| compound | space group | system | observed | theory | remark | surface energy [J/m2] |
|---|---|---|---|---|---|---|
| (111)-oriented Cs2IrCl6 surface | Fm-3m, No. 225 | 11.7 Å thin film | - | DFT-PBE | doubtful: it includes the strain energy of another functional's geometry | 0.08 |
| InGaSb2 | P3m1 | (11-20) surface, 8.9 Å film | - | PET-OMAD-S (machine-learned potential) | - | 0.39 |
| (11-20)-oriented CoNiSi2As2 surface | R3m, No. 160 | 4.1 Å thin film | - | DFT-PBE | - | 0.74 |
| (110)-oriented zircon-type BNbO4 surface | - | 8.9 Å thin film | - | PW91 | doubtful: it includes the strain energy of another functional's geometry | 1.30 |
| (11-20)-oriented Sr2OS surface | R-3m, No. 166 | 5.9 Å thin film | - | SevenNet-0 (machine-learned potential) | - | 0.77 |
| (001)-oriented MoSi2-type AlAu2 surface | - | 8.8 Å thin film | - | EAM (force field) | - | 1.40 |
| (11-20)-oriented CoAgCu2 surface | P-6m2, No. 187 | 7.8 Å thin film | - | MACE-MPA-0 (machine-learned potential) | - | 1.03 |
| (11-20)-oriented Ga2PSb surface | P3m1, No. 156 | 6.1 Å thin film | - | DFT-PBEsol | - | 0.53 |
| (100)-oriented Co2GeSi surface | P2_1, No. 4 | 9.1 Å thin film | - | DFT-PBE | - | 1.44 |
| (010)-oriented SnGe3Se2Te2 surface | Cm, No. 8 | 10.3 Å thin film | - | DFT (LDA) | doubtful: it includes the strain energy of another functional's geometry | 0.44 |
| (11-20)-oriented CoPd surface | P-6m2, No. 187 | 9.3 Å thin film | - | DFT-PBEsol | - | 2.09 |
| (010)-oriented LuRuB4 surface | Pbam, No. 55 | 5.7 Å thin film | - | DFT (r2SCAN) | - | 3.12 |
| LaYO3 | P21/m | (010) surface, 7.5 Å film | - | rSCAN | doubtful: it includes the strain energy of another functional's geometry | 1.24 |
| (11-20)-oriented BAlP2 surface | R3m, No. 160 | 5.3 Å thin film | - | revTPSS | doubtful: it includes the strain energy of another functional's geometry | 0.64 |
| (110)-oriented Pd surface | - | 7.0 Å thin film | Pd (fcc, Fm-3m): mean surface energy = 2.1 J/m² | revPBE | doubtful: it includes the strain energy of another functional's geometry | 1.39 |
| alpha-CsCl | Pm-3m | (110) surface, 14.4 Å film | - | PET-OMAD-S (machine-learned potential) | - | 0.16 |
| (110)-oriented MgHf2N3I surface | P4/mmm, No. 123 | 4.5 Å thin film | - | MACE-MPA-0 (machine-learned potential) | - | 0.58 |
| (110)-oriented InP surface | - | 8.4 Å thin film | surface energy = 0.86 J/m² (single crystal, (110) face, indentation bend fracture) | PBE+D3(BJ) | doubtful: it includes the strain energy of another functional's geometry | 0.78 |
| (010)-oriented TaW surface | Cmmm, No. 65 | 4.6 Å thin film | - | DFT-PBEsol | doubtful: it includes the strain energy of another functional's geometry | 3.01 |
| (010)-oriented TiO2 surface | Pnma, No. 62 | 5.7 Å thin film | TiO2 (rutile, P42/mnm): mean surface energy = 2.2 J/m² (anhydrous surface) | DFT-PBEsol | doubtful: it includes the strain energy of another functional's geometry | 0.29 |
| Cd3SSeTe | Imm2 | (010) surface, 11.1 Å film | - | DFT-PBEsol | doubtful: it includes the strain energy of another functional's geometry | 0.32 |
| (11-20)-oriented Si3CGe2 surface | P3m1, No. 156 | 5.4 Å thin film | - | SevenNet-0 (machine-learned potential) | - | 0.49 |
| (010)-oriented FeB-type TiSi surface | Pnma, No. 62 | 3.6 Å thin film | - | DFT-PBE | doubtful: it includes the strain energy of another functional's geometry | 1.95 |
| Sn2CGe | R3m | (11-20) surface, 5.9 Å film | - | revPBE | doubtful: it includes the strain energy of another functional's geometry | 0.18 |
| (110)-oriented NiCuZn2 surface | Pmmm, No. 47 | 6.3 Å thin film | - | vdW-DF-C09 | doubtful: it includes the strain energy of another functional's geometry | 2.07 |
| (001)-oriented Ni3Sn2Bi2 surface | C2/m, No. 12 | 15.7 Å thin film | - | vdW-DF | doubtful: it includes the strain energy of another functional's geometry | 0.68 |
| TaNbN2 | Cmc21 | (110) surface, 8.2 Å film | - | r2SCAN+SOC | doubtful: it includes the strain energy of another functional's geometry | 3.11 |
| (001)-oriented IrCoSi2 surface | P2_1, No. 4 | 9.3 Å thin film | - | PET-OMat-S+D3(BJ) (machine-learned potential) | - | 2.22 |
| (111)-oriented cuprite Cu2O surface | - | 9.8 Å thin film | - | DFT-PBEsol | - | 0.92 |
| WMoN2 | P-6m2 | (11-20) surface, 8.5 Å film | - | DFT-PBE | doubtful: it includes the strain energy of another functional's geometry | 1.75 |
| (110)-oriented Ta surface | Im-3m, No. 229 | 16.3 Å thin film | Ta (Im-3m): mean surface energy = 2.5 J/m² (solid-vapor, at the melting point) | MACE-MPA-0 (machine-learned potential) | - | 2.21 |
| Li5Sn2 | R-3m | (0001) surface, 6.6 Å film | - | MACE-MPA-0 (machine-learned potential) | - | 0.64 |